{"compound": "Ca3VN3", "space_group": "Cmcm", "method": "HSE06+SOC", "undoped Seebeck coefficient at 900 K [μV/K]": -232}
{"compound": "Ag3TaSe3S", "space_group": "R3m", "method": "r2SCAN and r2SCAN+rVV10", "maximum polar LO phonon wavenumber [cm^-1]": 388}